Computed values

SCAN predicts that molybdenum at the vanadium position in VNb2CN2 (P-6m2) (1/4 substitution) (remark: doubtful: it includes the strain energy of another functional's geometry) has a substitution energy of 0.59 eV.
DFT-PBE predicts that Nb substituting for Zr in ZrTiN2 (C2/m) (12.5% Nb) has a density of states within about 0.4 eV of the Fermi level of 0.413 states/eV per atom.
DFT-PBEsol gives neutral antisite scandium on the ruthenium sublattice in ScRu (R-3m) (biaxially strained by +2% in the (111) plane, cell of 32 atoms) a mean outward shift of the defect site's first shell of neighbours of 0.127 Å and a largest shift of a host atom of 0.141 Å.
PBE+D3(BJ) predicts that a neutral vacant molybdenum site (site 2 of 3) in ordered W0.25Mo0.75S0.25Te1.75 (Pm) (48 atoms/cell) has a density of states within about 0.4 eV of the Fermi level of 0.387 states/eV per atom.
DFT-HSE06 gives a neutral Mo vacancy (site 2 of 3) in WMo3S8 (Pmm2) (24-atom cell) (remark: doubtful: the moment doesn't fit the electron count, so bands are partly filled on this k-mesh) a calculated gap between filled and empty levels of 0.000 eV, a net spin moment of the cell of 1.5 μB and a largest spin moment on one atom of 0.184 μB.
DFT (LDA) gives indium at the germanium position (site 1 of 2) in GeSi2N4 (Pm) (1/4 substitution) (remark: doubtful: the moment doesn't fit the electron count, so bands are partly filled on this k-mesh) a net spin moment of the cell of 0.667 μB and a largest spin moment on one atom of 0.188 μB.
DFT-r2SCAN gives ordered Mg0.25Cd0.25Zn0.5O (Amm2) a hole mass (harmonic mean over directions) of 0.675 m_e.
DFT-PBEsol gives Sb2Te3 (Immm) a lattice constant a of 4.305 Å, a lattice constant b of 6.238 Å and a lattice constant c of 22.79 Å.
DFT-PBEsol predicts that FeSb (Cmcm) has a lattice constant a of 3.965 Å, a lattice constant b of 6.816 Å and a lattice constant c of 4.974 Å.
PET-OMat-S (machine-learned potential) predicts that TiNiGe2 (Pmn21) (remark: without LO-TO splitting) has a highest zone-center phonon of 295 cm-1.
MACE-MPA-0 (machine-learned potential) predicts that a neutral W vacancy (next to 6 Te) in WSTe (P-6m2) (36-atom cell, from the pure elements) (remark: doubtful: it includes the strain energy of another functional's geometry) has a formation energy of 0.94 eV.
DFT-PBE predicts that oxygen at the nitrogen position (next to 1 Si) in ZnSiN2 (R3m) (1/14 substitution) has a lattice constant a of 3.097 Å, a lattice constant c of 15.70 Å, a mean distance from the doped site to its nearest neighbour of 1.650 Å and a change in volume per atom of 0.845 %.